First-principles data

ZnTe (P6_3mc, No. 186); PBE; calculated smallest direct gap 1.075 eV [lab value: ZnTe (cubic, F-43m): band gap = 2.26 eV (300 K)]
Mg2GeSiO6 (Cc, No. 9); WC; calculated smallest direct gap 3.425 eV
SnSi13 (R3, No. 146), at the lattice parameters of GeSi13; GFN1-xTB (tight binding); calculated smallest direct gap 0.963 eV
SnGe3Si8 (P3m1); B3LYP (remark: doubtful: the step to a band edge, which was taken from another method's bands, may not hold here); calculated smallest direct gap 1.345 eV
GeSi3O8 (C2/m, No. 12); HSE06@PBE; calculated smallest direct gap 5.918 eV
MgCdTe2 (P-4m2, No. 115), ε_[001] = -2.4%, uniaxial; GLLB-SC; calculated smallest direct gap 2.494 eV
SrZrPd2Bi2 (R3m, No. 160); PBE0; calculated smallest direct gap 1.127 eV
AsSbSTe2, 2D form; HSE06+D3(BJ) (remark: doubtful: the k-points may have missed a band edge, or a crossing of bands); calculated smallest direct gap 1.524 eV